Computed values

Formula	System	Functional	Remark	Standard deviation over atoms of the initial-state Ga 1s shift [eV]	Lowest initial-state Ga 1s binding-energy shift (relative to their mean) [eV]	Highest initial-state Ga 1s binding-energy shift (relative to their mean) [eV]
Ga2O3 (amorphous)	72 Ga atoms, quenched structure 6, no defects	DFT (r2SCAN)	not checked against measurements; a learned potential made the glass	0.24	-0.64	0.53